Calculated properties

| compound | method | remark | result |
|---|---|---|---|
| the reaction CH3NH2* → CH2NH2* + H* on Al/Rh-terminated RhAl(110) | harmonic transition-state theory on rev-vdW-DF2 | this method missed its lab check on barriers | log10 k_fwd (s⁻¹) at 200 °C 3.8; log10 k_fwd (s⁻¹) at 300 °C 5.3; log10 k_fwd (s⁻¹) at 400 °C 6.3; base-10 logarithm of the per-site reverse rate constant in s⁻¹ at 300 °C and unit coverages 6.1; log10 of the reactive sticking coefficient at 300 °C -2.5 |
| SiHI2(ads) → SiI2(ads) + H(ads) on NiSi(111) with mixed Ni/Si termination | harmonic transition-state theory on optB88-vdW//rev-vdW-DF2 | the same calculation in rev-vdW-DF2 missed its lab check on barriers; the surface itself rearranges; no saddle, as the path falls straight to the products | log10 k_fwd (s⁻¹) at 200 °C 9.3; log10 k_fwd (s⁻¹) at 300 °C 9.9; log10 k_fwd (s⁻¹) at 400 °C 10.4 |
| Mo(NH2)F4* → Mo(NH2)F3* + F* on the Mo/N-terminated β-Mo2N(001) surface | harmonic transition-state theory on RPBE//rev-vdW-DF2 | - | log10 k_fwd (s⁻¹) at 200 °C 5.3; log10 k_fwd (s⁻¹) at 300 °C 6.7; log10 k_fwd (s⁻¹) at 400 °C 7.7; base-10 logarithm of the per-site reverse rate constant in s⁻¹ at 300 °C and unit coverages 4.3 |
| breakdown of CHCHC already adsorbed on ruthenium (10-15) into CHC* and CH* | harmonic transition-state theory on r2SCAN+rVV10//rev-vdW-DF2 | the same calculation in rev-vdW-DF2 missed its lab check on barriers | log10 k_fwd (s⁻¹) at 200 °C -0.6; log10 k_fwd (s⁻¹) at 300 °C 1.8; log10 k_fwd (s⁻¹) at 400 °C 3.5; base-10 logarithm of the per-site reverse rate constant in s⁻¹ at 300 °C and unit coverages -3.4 |